Simulation summary

2H-WSe2 (space group P6_3/mmc), silicon atom occupying a selenium lattice site (Si_Se) | r2SCAN+rVV10 with HSE06 band edges | zero phonon line (electron capture at charge 0) 0.97 eV | relaxation energy (electron capture at charge 0) 0.25 eV | mean phonon energy (electron capture at charge 0) 33 meV | lower bound on the Huang Rhys factor (electron capture at charge 0) 7.4 | classical barrier to nonradiative capture (electron capture at charge 0) 0.53 eV | emission width at 300 K (electron capture at charge 0) 0.28 eV
ordered In0.75Al0.25As (space group P-43m), tungsten interstitial defect (W_i), ordered alloy | DD-RSH-CAM (remark: a lower state may be missing; this method missed its lab check on levels) | zero phonon line (electron capture at charge +3) 0.65 eV | relaxation energy (electron capture at charge +3) 0.30 eV | emission peak if radiative (electron capture at charge +3) 0.35 eV | emission width at 300 K (electron capture at charge +3) 0.29 eV
diamond cubic Si, tungsten interstitial defect (W_i) | HSE06 hybrid DFT (remark: a lower state may be missing; this method missed its lab check on levels) | zero phonon line (electron capture at charge +1) 0.76 eV | relaxation energy (electron capture at charge +1) 0.10 eV | mean phonon energy (electron capture at charge +1) 36 meV | lower bound on the Huang Rhys factor (electron capture at charge +1) 2.8 | classical barrier to nonradiative capture (electron capture at charge +1) 1.06 eV | emission peak if radiative (electron capture at charge +1) 0.66 eV
cubic GaSb, titanium atom occupying a gallium lattice site (Ti_Ga) | DD-RSH-CAM (remark: an unsure finite-size correction; this method missed its lab check on levels) | zero phonon line (electron capture at charge 0) 0.57 eV | relaxation energy (electron capture at charge 0) 0.08 eV | emission peak if radiative (electron capture at charge 0) 0.49 eV | emission width at 300 K (electron capture at charge 0) 0.15 eV
m-ZrO2, phosphorus interstitial defect (P_i) | r2SCAN with HSE06 band edges (remark: a lower state may be missing) | zero phonon line (electron capture at charge +2) 2.61 eV | relaxation energy (electron capture at charge +2) 1.19 eV | mean phonon energy (electron capture at charge +2) 68 meV | lower bound on the Huang Rhys factor (electron capture at charge +2) 17.7 | classical barrier to nonradiative capture (electron capture at charge +2) 0.42 eV | emission width at 300 K (electron capture at charge +2) 0.72 eV
ferroelectric orthorhombic HfO2, boron interstitial defect (B_i) | r2SCAN with HSE06 band edges (remark: a lower state may be missing) | zero phonon line (hole capture at charge +1) 3.79 eV | relaxation energy (hole capture at charge +1) 1.51 eV | mean phonon energy (hole capture at charge +1) 85 meV | classical barrier to nonradiative capture (hole capture at charge +1) 0.87 eV | emission width at 300 K (hole capture at charge +1) 0.88 eV
cristobalite-like GeSe2 (space group I-42d), chromium atom occupying a germanium lattice site (Cr_Ge) | DD-RSH-CAM (remark: this method missed its lab check on levels) | zero phonon line (hole capture at charge -2) 1.70 eV | relaxation energy (hole capture at charge -2) 0.46 eV | mean phonon energy (hole capture at charge -2) 21 meV | lower bound on the Huang Rhys factor (hole capture at charge -2) 21.9 | classical barrier to nonradiative capture (hole capture at charge -2) 0.85 eV | emission peak if radiative (hole capture at charge -2) 1.25 eV
ordered Hf0.5Zr0.5O2 (space group P-1), lanthanum atom occupying a hafnium lattice site (La_Hf), ordered alloy | r2SCAN with HSE06 band edges + a polaron self-interaction correction (remark: a charge may not be stable; this method missed its lab check on levels) | zero phonon line (electron capture at charge 0) 4.42 eV | relaxation energy (electron capture at charge 0) 1.25 eV | mean phonon energy (electron capture at charge 0) 68 meV | lower bound on the Huang Rhys factor (electron capture at charge 0) 18.5 | classical barrier to nonradiative capture (electron capture at charge 0) 2.00 eV | emission width at 300 K (electron capture at charge 0) 0.74 eV